Experiment gives unstrained Nb (Im-3m) a band gap of 0 eV (a metal, no gap).
Q: What does DFT-LDA give for Nb (Im-3m) (+2% biaxial strain in the (001) plane)?
A: The theoretical band gap is 0.0 eV.

Q: What does HSE06 hybrid DFT give for Mo3TeS2Se3 (Cm)?
A: The theoretical band gap is 1.3 eV.

Q: What does rMS-RPBEl give for TaNi2B2 (I4/mmm) (on the lattice of HfNi2B2)?
A: The theoretical band gap is 0.0 eV.

Q: What does DD-RSH-CAM+SOC give for Sr6Sb2AsBr3 (C2/m)?
A: The theoretical band gap is 2.0 eV.